Simulation summary

one S atom replacing one Si atom 4.2 Å under the Si-terminated (10-12) face of TaSi2 was studied in rev-vdW-DF2, where its S z-coordinate relative to the top atoms of the clean slab (positive towards vacuum) equals -4.19 Å, its S displacement from the ideal lattice site equals 0.05 Å, its minimum S–Ta interatomic distance equals 2.50 Å, its minimum S–Si interatomic distance equals 2.67 Å, its Bader charge of the sulfur atom equals -1.00 e and its largest atomic displacement in the host lattice equals 0.14 Å.